Computed values

Cu2HgSnS2TeSe (Cm) | HSE | energy of mixing from Cu2HgSnS2Se2 and Cu2HgSnS2Te2 in the Fmm2 structure 1.467 meV/atom